- W18O49 (space group P2/m): HSEsol m_spin(W) 0.07 μB
- monoclinic WO2 (space group #14): DFT (PBEsol) m_spin(W) 0.00 μB
- WTe2 (space group Pmn21): HSE06+D3 m_spin(W) 0.00 μB
- Cl4 W1 (space group #12): revPBE m_spin(W) 0.00 μB